Computed values

Q: What does r²SCANh give for the thallium copper oxide TlCuO (C2/c)?
A: The formation energy is -0.59 eV per atom.

Q: What does r²SCAN+rVV10 give for the (021) surface plane of Ba16CuZn3Ga4N16 (Pmmm)?
A: The work function is 2.14 eV.